Calculated properties

Sc2BaSi3O10 (P2_1/m), hole carriers / HSE06 + spin-orbit coupling (remark: The holes are so heavy that they may hop rather than move in bands, which the calculation assumes) / (PF/τ)_max (300 K) 6.9 ×10¹⁰ W/(m K² s) / (PF/τ)_max (600 K) 8.5 ×10¹⁰ W/(m K² s) / (PF/τ)_max (900 K) 8.7 ×10¹⁰ W/(m K² s)
CoSrP2O7 (P2_1/c), at T = 300 K / r²SCAN+U / lattice thermal conductivity along the a axis 2.9 W/(m·K) / lattice thermal conductivity along [010] 2.6 W/(m·K) / c-axis lattice thermal conductivity 2.4 W/(m·K)